vdW-DF2 predicts that H₂Se adsorbed on the bare (111) facet of Ir (molecularly adsorbed at 0.98 per nm²) (remark: at best metastable, as a reacted form is lower in r2SCAN+rVV10) has a shortest bond from adsorbate Se to surface Ir of 2.58 Å.